Computed values

ωB97M-V//r2SCAN+rVV10 gives the etch step *Hf + *OH + HF(g) + HF(g) → *Hf-F + HF(g) + H2O(g) (HF turning OH into H2O, with a second HF as the proton's relay) on amorphous HfO₂ with an OH coverage of 6.7 nm⁻² (surface area of 1.19 nm² per cell) (remark: not checked against measurements; a better way to the gas may need less; no saddle was found; one patch of a glass that a learned potential made; the barrier from the intact adsorbed state is unknown) a max_(i<j) (Ej − Ei) along the reaction path, including desorption of 1.96 eV.